Compound & Symmetry & Case & Theory & Remark & Result \\
\hline
AlInMgO₄ & R3m & (112̄0) facet, 6.6 Å slab & PBEsol & - & E_vac − E_VBM 5.91 eV \\
NiAl & - & (110) film, about 8 Å thick, with Ge for the outermost Al & LDA & - & electronic density of states near the Fermi level (within about 0.2 eV) 0.555 states/eV per atom \\
Sb₂Se₃ & - & atomically thin sheet & PBE & - & calculated widest gap in the density of states around E_F 0.752 eV; calculated highest occupied to lowest unoccupied eigenvalue gap 0.752 eV \\
Cu₂Pt & P2₁/m & (010) facet, 6.7 Å slab & PBEsol & - & work function 4.73 eV \\
AlScGa₄N₆ & Cm & - & MACE-MPA-0 (machine-learned potential) & - & bulk modulus B_0 156 GPa \\
TaGe2 & Fddd & (001) surface, 11.1 Å film & PET-MAD-S 1.6 (machine-learned potential) & - & E_surf 1.65 J m⁻² \\
Sn₂CuAg₅ & Pm & - & MACE-MPA-0 (machine-learned potential) & - & bulk modulus B_0 68 GPa \\
CoFe₇ & Im3̄m & neutral point defect V_Co, 32-atom simulation cell & PBE & - & electronic density of states near the Fermi level (within about 0.4 eV) 0.912 states/eV per atom; DOS spin polarization near E_F 13.26 %; total spin magnetic moment of the cell 67.21 μB; largest on-site spin moment 2.333 μB \\
Ti₂ZrHfSe₈ & P2/m & - & PBE+D3(BJ) & - & a 5.933 Å; lattice parameter b 3.609 Å; lattice parameter c 12.51 Å; D_calc 6.184 g/cm3; average nearest-neighbor distance 2.584 Å; ∠(a, c) of the conventional cell 90.10 ° \\
BiSb₃Te₆ & Cm & neutral point defect V_Sb (site 1 of 3), 30-atom simulation cell & PBE+D3 & doubtful: the moment doesn't fit the electron count, so bands are partly filled on this k-mesh & total spin magnetic moment of the cell 0.797 μB; largest on-site spin moment 0.122 μB \\
AlGa₂SbAs₂ & Imm2 & (100) facet, 4.1 Å slab & revTPSS & doubtful: it includes the strain energy of another functional's geometry & E_surf 0.49 J m⁻² \\
Mo₂W₅ & C2/m & - & EAM (force field) & - & softest optical mode frequency at q = 0 (negative if unstable) 133.5 cm-1 \\
MoWGe₂Si₂ & C2/m & (110) facet, 9.0 Å slab & r2SCAN & - & calculated bandgap 0.00 eV \\
FeNi2O4 & I41/amd & neutral Ni-on-Fe antisite, 28-atom cell & PBE & doubtful: the cells may be in different spin or electronic states, so their differences needn't come from the stated change & average outward relaxation of the first-neighbor shell around the defect 0.076 Å; largest displacement magnitude among host-lattice atoms 0.076 Å \\
Ga₂InN₃ & Imm2 & (010) facet, 5.0 Å slab & HSE06@PBE & - & calculated bandgap 1.92 eV \\
ZrO2 & P42/nmc & (100) surface, 9.0 Å film & r2SCAN & - & E_vac − E_VBM 5.34 eV \\